monoclinic hafnia, Ba_Hf-C_O, charge +2, on the O site with 3 Hf at 2.04 to 2.14 Å, atom: C with 2 O at 1.30 to 1.33 Å and 2 Hf at 2.39 to 2.65 Å, part of the defect
functional: r²SCAN
ground-state Bader charge of C: 1.14 e

hydrolytic cleavage of the Si-C linkage of SiF3-CH2NH2 by H3O⁺(aq) (cluster model, low-k film as deposited or plasma-treated), with 3 extra explicit water molecules and 1 M etchant, via an associative route
functional: DLPNO-CCSD(T)/CBS//B3LYP-D4 plus ωB97M-V/SMD solvation
remark: this method missed its lab check
activation free energy at 25 °C (largest rise from the reactants or any earlier minimum, on or off the pathway): 133.5 kJ mol⁻¹
log10 of the pseudo-first-order Eyring rate constant per bond in s⁻¹ at 25 °C and 1 mol/L etchant: -10.6

CH3CHI adsorbed on Ru(0001) precovered with 1.9 (EtCp) per nm², 1.59 nm² cell
functional: optB88-vdW//rev-vdW-DF2
remark: the same calculation in rev-vdW-DF2 missed its lab check on clean surfaces; the clean surface's cell may differ in width
adsorption energy relative to that on the clean surface (positive = destabilized): 0.02 eV

amorphous In-Ga-Zn-O (In:Ga:Zn = 2:3:1), Ga atom (bonded to 4 O; 2.32 Å from the defect) at an O vacancy (charge +2; the missing O was bonded to 1 In and 2 Ga; nearest metals In at 2.0 Å, Ga at 2.3 Å, Ga at 2.5 Å, Ga at 3.5 Å and Ga at 3.7 Å)
functional: r²SCAN
remark: not checked against measurements; a learned potential made the glass; includes a lasting rearrangement of the glass; without the cell's charged background, about 0.2 eV higher per unit of positive charge; with the core hole its sign may differ
initial-state Ga 1s core-level shift (CLS) from the mean Ga binding energy in the defect-free film: -0.20 eV
initial-state Ga 1s core-level shift (CLS) from the same atom's binding energy in the pristine structure: 0.01 eV

(110)-oriented silicon with hydrogen surface termination outside the reaction site, band of the symmetric Si-Cl stretch of Cl bonded to Si (one mode per cell) at the reacting site after the step SiHCl3(g) → SiHCl2* + Cl* (at two bonded surface atoms (bare Ge and bare Ge)), 1.3 nm² supercell
functional: GGA-PBEsol
remark: not checked against measurements; the product may have lower forms
out-of-plane IR intensity per cell: 36 km/mol

HfO2 in the orthorhombic Pbcn structure with 12.5% Ti substitution on the cation sublattice, epitaxial constraint: polar phase (001), biaxial strain 0%, orientation of lowest energy for this phase, 1 SQS, Hf28Ti4O64
functional: LDA
remark: not checked against measurements
relative energy with respect to the ferroelectric Pca2_1 film: 99.1 meV per formula unit

six-coordinate site of α-AlF3(01-12), reaction AlCl2* + F* → Al vacancy + AlFCl2(g) at a top Al atom (originally bonded to 6 F), surface unit cell of 1.92 nm²
functional: ωB97M-V//r²SCAN+rVV10
remark: not checked against measurements; a state may be metastable
etch product desorption energy: 4.79 eV

gallium(III) phosphide, point defect Ga_P, charge -1, spin 1/2, about Cs symmetry, nucleus: P with 4 Ga at 2.35 to 2.41 Å, 3.78 Å from the atom with the most spin, mean of 2 alike
functional: HSE
spin density integrated over the atom's Voronoi cell: 0.042 electrons
atomic s spin population ρ_s (PAW sphere): 0.004 electrons
integrated p spin density inside the atomic PAW sphere: 0.024 electrons
d-orbital spin population in the atom's PAW sphere: 0.001 electrons

N-decorated regular Si-Si bond near the SiO2/Si(001) interface, distance from interface 2 into the amorphous SiO2: 0.2 Å
functional: r²SCAN
remark: one site in one model; the defect moves or rebonds away from this site; the same calculation in HSE06 missed its lab check
E_t − E_v (+1/0), Si: 0.33 eV

amorphous In-Ga-Zn oxide (In:Ga:Zn = 5:1:3), O atom (neighbours Zn at 2.08 Å (which has 4 O), In at 2.17 Å (6 O), In at 2.18 Å (6 O), In at 2.29 Å (5 O)), defect-free, quenched sample 5
functional: r²SCAN ΔSCF
remark: not checked against measurements; a learned potential made the glass
ΔBE(O 1s) relative to the O mean in the defect-free film: -0.23 eV

monoclinic zirconium dioxide, Ga_Zr-Ta_Zr, charge +1, spin 1/2, about C1 symmetry, nucleus: O with 3 Zr at 2.04 to 2.18 Å, 2.93 Å from the atom with the most spin
functional: r²SCAN on HSE06 geometries
remark: a lower, rearranged state exists; in a test radical the isotropic part was over 25% off the all-electron value
isotropic ¹⁷O hyperfine constant A_iso: -5.47 MHz
anisotropic ¹⁷O hyperfine coupling constant b (A∥ = a + 2b): -5.70 MHz

the reactant complex of the gas-phase protolysis MoCl5 + PH3 → Mo(PH2)Cl4 + HCl, doublet
functional: ωB97M-V//ωB97X-D3(BJ)
remark: not checked against measurements
relative enthalpy at 298 K (vs. separated reactants): -61.2 kJ mol⁻¹

reaction [Ba(C6H4O2)(H2O)6] + H2O ⇌ [Ba(C6H4O2)(OH)(H2O)6]⁻ + H⁺ in aqueous solution, ligand, in any protonation state: catecholate
functional: ωB97M-V/SMD//B3LYP-D4 with no outer waters and a literature proton hydration energy
remark: this method missed its lab check; the method's mean absolute error on like measurements is 4.1 log units
negative base-10 logarithm of the acid dissociation constant at 25 °C: 16.4
standard reaction free energy ΔG° at 25 °C: 93.6 kJ mol⁻¹

solid MgNb2(C2H6O)2(OEt)12 (C2H6O has SMILES CCO), molecular crystal (P-1, 1 f.u. per primitive cell), disordered crystal modelled with a single ordered arrangement
functional: rev-vdW-DF2
lowest optical phonon frequency at Γ: 27 1/cm

the aqueous equilibrium [Fe(C2H6O7P2)(H2O)4] ⇌ [Fe(C2H5O7P2)(H2O)4]⁻ + H⁺, ligand, in any protonation state: 1-hydroxyethane-1,1-diphosphonate
functional: ωB97M-V/SMD//B3LYP-D4 with no outer waters and a literature proton hydration energy
remark: this method missed its lab check; the method's mean absolute error on like measurements is 4.1 log units
negative base-10 logarithm of the acid dissociation constant at 25 °C: 4.5
standard reaction free energy ΔG° at 25 °C: 25.8 kJ mol⁻¹

gaseous AsBr, name: arsenic monobromide
functional: G0W0@ωB97X-D3(BJ)//ωB97X-D3(BJ)
remark: not checked against measurements
BE of occupied level 1 (levels counted from the highest, degeneracies grouped): 9.0 eV
BE of occupied level 2 (levels counted from the highest, degeneracies grouped): 11.3 eV
BE of occupied level 3 (levels counted from the highest, degeneracies grouped): 11.9 eV
BE of occupied level 4 (levels counted from the highest, degeneracies grouped): 12.5 eV
BE of occupied level 5 (levels counted from the highest, degeneracies grouped): 17.5 eV
BE of occupied level 6 (levels counted from the highest, degeneracies grouped): 19.2 eV